Calculations on a neutral Nb vacancy (next to 1 Nb and 7 Ta) in Ta4Nb3 [R-3m] (28-atom cell) with r2SCAN yield a density of electronic states g(E) within roughly 0.4 eV on either side of the Fermi level of 1.208 states/eV per atom.